First-principles data

optB88-vdW predicts that BaZrAs2 (P63/mmc) has an E_form of -1.18 eV/atom.
SCAN gives Au₃Cu₅ (Cmmm) (remark: doubtful: it includes the strain energy of another functional's geometry) an E_form of -0.09 eV/atom.
GGA-PBEsol gives TiAuGa (F-43m) an E_form of -0.43 eV/atom.
HSE06 predicts that LuTlS2 (R-3m) (remark: doubtful: it includes the strain energy of another functional's geometry) has an E_form of -1.60 eV/atom.
r²SCAN gives LiK2BiBr6 (R3) an E_form of -1.59 eV/atom.
GGA-PBEsol gives Pd6Au2Mg3Cd (I4mm) an E_form of -0.48 eV/atom.
N12 predicts that SrZnInAl₂ (Imm2) has an E_form of -0.20 eV/atom.
LDA gives IrAgSn₄ (P4/mmm) (remark: doubtful: it includes the strain energy of another functional's geometry) an E_form of -0.12 eV/atom.